Simulation summary

Formula & Space group & System & Theory & Phonon-limited resistivity at 300 K along the best direction in r2SCAN, with any correction for spin-orbit coupling [μΩ cm] & Ratio of the highest to the lowest resistivity by direction in r2SCAN, with any correction for spin-orbit coupling & Phonon-limited resistivity at 77 K by Ziman's formula [μΩ cm] & Rise of the phonon-limited resistivity with temperature at 300 K in r2SCAN, with any correction for spin-orbit coupling [% per K] & Drude lifetime of the electrons at 300 K in r2SCAN, with any correction for spin-orbit coupling [fs] & Plasma energy in r2SCAN, with any correction for spin-orbit coupling [eV] \\
\hline
Li$_{5}$Cu$_{2}$Ge$_{2}$ & No. 164 & spin-orbit: if heavy & DFT (r2SCAN) & 7.29 & 17.89 & 1.48 & 0.382 & 22.2 & 4.55 \\